First-principles data

Crystal & Space group & Case & Functional & Remark & Energy relative to the wurtzite structure [meV/atom] \\
\hline
ZnO (zinc monoxide) & P4$_2$/mnm & - & DFT-PBE & - & 23.07 \\
AlN (aluminium nitride) & P6$_3$/mmc & - & DFT-r2SCAN & - & 340.3 \\
rock-salt GaN & Fm-3m & - & DFT-PBE & - & 478.7 \\
SiGe & Pm & - & DFT (LDA) & - & -16.33 \\
CdS (cadmium(II) sulfide) & P-6m2 & - & MACE-MPA-0 (machine-learned potential) & doubtful: it includes the strain energy of another functional's geometry & 282.1 \\
InN (indium mononitride) & F-43m & - & DFT-r2SCAN & doubtful: it includes the strain energy of another functional's geometry & 13.04 \\
zincblende cadmium(II) telluride & F-43m & - & DFT-r2SCAN & - & -3.07 \\
zincblende copper monochloride & - & initial space group R3m & PBE+D3(BJ)+U & - & -1.22 \\